Calculated properties

magnesium ruthenium oxide MgRuO$_3$ in R$\bar{3}$, rhombohedral / SevenNet-l3i5 (machine-learned potential) / lowest optical phonon at the zone centre (negative if imaginary): 155.9 cm⁻¹